YAlTeO6 (P-31c, no. 163), F-on-O substitution (F_O) by r²SCAN with HSE06 band edges (remark: further charges may be stable) => zero phonon line (hole capture at charge -1) 3.70 eV, relaxation energy (hole capture at charge -1) 1.35 eV, mean phonon energy (hole capture at charge -1) 61 meV, lower bound on the Huang Rhys factor (hole capture at charge -1) 22.1, classical barrier to nonradiative capture (hole capture at charge -1) 1.02 eV, emission peak if radiative (hole capture at charge -1) 2.35 eV
3C-SiC, Ga-on-Si substitution (Ga_Si), defect formation energy minimized over growth conditions by r²SCAN with HSE06 band edges (remark: further charges may be stable) => formation energy with Fermi level in mid gap 1.76 eV
Mg4W2O9(100) surface (C2/c, no. 15), Mg2O-terminated, with 2 O and W2O2 beneath by r²SCAN+U => outer atoms move out from slab middle (Mg) -0.36 Å, outer atoms move out from slab middle (O) -0.03 Å
Ti2Ir2BiAs (Pm, no. 6), Sn-on-As substitution (Sn_As), at (0.62, 0.5, 0.39) on the 1b Wyckoff position by r²SCAN with HSE06 band edges => transition level above valence band (0/-1) 0.01 eV, transition level below conduction band (0/-1) 1.23 eV
CuScS2 (P3m1, no. 156), Mg-on-Sc substitution (Mg_Sc) by r²SCAN with HSE06 band edges => transition level above valence band (0/-1) 0.03 eV, transition level below conduction band (0/-1) 1.86 eV
BaB2Se4 (Cccm), Br on Se's site, site 8l at 0.25 0.89 0 by r²SCAN+rVV10 with HSE06 band edges => unpaired electrons (charge +1) 0.00, unpaired electrons (charge 0) 1
K3AsS4(010) surface (Pnma, no. 62), K-terminated, with S beneath, from the bulk band edges by r²SCAN+rVV10 => electron affinity 1.70 eV
monoclinic Sr2MnMoO6(001) surface, O-terminated, with 2 Sr beneath, from the bulk band edges by r²SCAN+U => ionization energy 3.08 eV